| compound | system | theory | remark | result |
|---|---|---|---|---|
| adsorbed Ru(acac)2(CO)2 → adsorbed Ru(CH3C(O)CHC(CH2)O)(acac)(CO)2 + adsorbed H on Ru(0001) pre-covered by C2H5 at 4.4 nm⁻² | 1.59 nm² cell, acac: acetylacetonate | r2SCAN+rVV10//rev-vdW-DF2 | the same calculation in rev-vdW-DF2 missed its lab check on clean surfaces' barriers; the layer rearranges into a higher form than its reference, and a lower one may exist; the search may have missed a lower arrangement of the layer; the top lies below the separated reactants or products | E_TS − E_IS, with the adsorbed reactant as initial state -0.10 eV; transition-state energy relative to that on the clean surface, both referenced to the gas phase 1.47 eV |
| non-crystalline HfO2 layer over a non-crystalline Al2O3 underlayer | Al atom (bonded to 1 H at 1.77 Å and 4 O at 1.81 to 1.87 Å; bonded to the added H; 5.3 Å into the amorphous Al2O3 from the other interface) at interstitial H (charge -1; 4.7 Å into the amorphous Al2O3 from the interface) in a stack | r2SCAN ΔSCF on HSE06 geometries | atoms' shifts narrowly missed their lab check; one small model of the interface; the frozen core made Al's shifts 12% off in test molecules | Al 2p CLS vs. mean BE inside defect-free a-Al2O3 -0.48 eV |